Calculations on the reaction C4H9S* → C4H9* + S* at a full inhibitor layer of butanethiol (bound by BuSH → C4H9S* + ½ H2; 5.9 per nm²) on pristine Mo(110) (simulation cell cross-section 1.54 nm²) with r²SCAN+rVV10 (remark: a structure isn't fully relaxed) yield a S-C distance at the transition state (a bond that the reaction breaks) of 2.45 Å, a lower bound on the transition state's imaginary frequency of 277 cm-1 and a zero-point correction to the activation barrier of -0.07 eV.
Calculations on the reaction C8H17S* → C8H17* + S* at a full inhibitor layer of 1-octanethiol (bound by OctSH → C8H17S* + ½ H2; 6.1 per nm²) on bare Cu(111) (1.48 nm² cell) with r²SCAN+rVV10 yield a S-C distance at the transition state (a bond that the reaction breaks) of 2.64 Å, a lower bound on the transition state's imaginary frequency of 147 cm-1 and a zero-point correction to the activation barrier of -0.06 eV.
With r²SCAN+rVV10, we obtain for the reaction CH3S* → CH3* + S* at a full inhibitor layer of methanethiol (bound by MeSH → CH3S* + ½ H2; 8.1 per nm²) on pristine W(110) (simulation cell cross-section 1.48 nm²) (remark: other bonds change too) a S-C distance at the transition state (a bond that the reaction breaks) of 2.15 Å, a lower bound on the transition state's imaginary frequency of 382 cm-1 and a zero-point correction to the activation barrier of -0.07 eV.
With r²SCAN+rVV10, we obtain for the reaction CH3O3S* → CH3* + O3S* at a full inhibitor layer of methanesulfonic acid (bound by MeSO3H → CH3SO3* + ½ H2; 5.7 per nm²) on pristine Ru(0001) (simulation cell cross-section 1.57 nm²) a S-C distance at the transition state (a bond that the reaction breaks) of 2.39 Å, a lower bound on the transition state's imaginary frequency of 420 cm-1 and a zero-point correction to the activation barrier of -0.18 eV.